We ran LDA on Ag3RhCu6 (Pm) (remark: doubtful: it includes the strain energy of another functional's geometry) and found that its E_form is 0.16 eV atom⁻¹.
We ran r²SCAN+D3(BJ) on PoCl (C2/m) and found that its E_form is -0.56 eV atom⁻¹.
When Ca2Pd4SiGeAs2 (Amm2) is calculated with PET-MAD-S 1.6 (machine-learned potential), the E_form is -0.82 eV atom⁻¹.
We ran LDA on tetragonal K2AgOI (P4/mmm) (remark: doubtful: it includes the strain energy of another functional's geometry) and found that its E_form is -1.19 eV atom⁻¹.
We ran HSE06 on orthorhombic Al4GaN3O3 (Pmm2) and found that its E_form is -1.98 eV atom⁻¹.
When trigonal MgZn5S3Se3 (P3m1) is calculated with PBEsol+D3, the E_form is -0.80 eV atom⁻¹.
When rhombohedral Na2InSbBr6 (R3) is calculated with MACE-MPA-0 (machine-learned potential), the E_form is -1.17 eV atom⁻¹.
When Hf2AlSi2 (Immm) is calculated with SG4, the E_form is -0.76 eV atom⁻¹.
We ran LDA+SOC on monoclinic ordered WSi0.5Ge0.5 (P2/m) (remark: doubtful: it includes the strain energy of another functional's geometry) and found that its E_form is 0.31 eV atom⁻¹.
When cubic CaRh2 intermetallic (Fd-3m) is calculated with LDA, the E_form is -0.41 eV atom⁻¹.
When trigonal yttrium thallium lead iodide (YTlPbI6) (P312) is calculated with HSE06, the E_form is -1.22 eV atom⁻¹.
We ran SOGGA on MgPtIn (F-43m) and found that its E_form is -0.50 eV atom⁻¹.